Calculated properties

Formula & Symmetry & System & Theory & Result \\
\hline
EuFe2Si2 & I4/mmm & La substituting for Eu, 1 in 5 & PET-OMat-S (machine-learned potential) & substitution energy -0.49 eV \\
KH$_4$F$_5$ & I4$_1$/a & - & revPBE0 & theoretical widest gap near the Fermi level 10.58 eV; theoretical gap between filled and empty levels 10.58 eV \\
Ga-Sn-Bi compound Ga$_2$SnBi$_2$ & I4/mmm & silver atom occupying a bismuth lattice site, 1/10 substitution & PBEsol & lattice constant a 3.831 Å; lattice constant c 17.10 Å; mean distance from the doped site to its 13 nearest neighbours 3.311 Å; change in volume per atom -1.757 % \\
Zr-Au-Cu compound ZrAuCu$_4$ & F$\bar{4}$3m & neutral zirconium-site vacancy, 24-atom simulation cell & HSE06 & density of states within about 0.4 eV of the Fermi level 0.331 states/eV per atom \\